First-principles data

crystal  symmetry  theory  remark  maximum atomic magnetic moment μ_max [Bohr magnetons]  saturation magnetisation μ_0M_s [T]  magnetic energy difference ΔE = E_other − E_FM (lowest-energy other order) [meV per magnetic atom]
Mn12F23  Pmm2, no. 25  r²SCAN+U+rVV10  the magnetic order is undecided  4.25  0.00  -13